1. CaMgIn in P31m, neutral Ca-on-Mg antisite, 27-atom cell, from the pure elements: PET-OMat-S (machine-learned potential) formation energy E_f 0.15 eV
2. TiTa in P4/mmm, neutral Ti-on-Ta antisite (8-fold site), 32-atom cell, Ti-rich: HSE06 (remark: doubtful: it includes the strain energy of another functional's geometry) formation energy E_f 0.24 eV
3. Pb3SnS4 in Pmm2, #25, neutral native Sn interstitial, 32-atom cell, from the pure elements: PET-OMAD-S (machine-learned potential) formation energy E_f 2.24 eV
4. Ta5NbC6 in P-3m1, #164, neutral vacancy on the C sublattice (site 2 of 3), 48-atom cell, from the pure elements: r2SCAN (remark: doubtful) formation energy E_f 0.86 eV
5. MgCd2HgTe4 in Pm, #6, neutral vacancy on the Te sublattice (next to 3 Cd and 1 Mg), 32-atom cell, from the pure elements: r2SCAN formation energy E_f 3.12 eV
6. YPd4Zn8 in C2/m, #12, neutral vacancy on the Zn sublattice (site 2 of 4), 26-atom cell, from the pure elements: PBEsol formation energy E_f 1.10 eV
7. Sr2Pd4GeAs3 in P-4m2, #115, neutral vacancy on the Sr sublattice, 30-atom cell, from the pure elements: PBEsol formation energy E_f 3.89 eV
8. Mg4IrRhSn2 in P-6m2, #187, neutral vacancy on the Sn sublattice (next to 3 Rh), 32-atom cell, from the pure elements: BEEF-vdW (remark: doubtful: it includes the strain energy of another functional's geometry) formation energy E_f 2.36 eV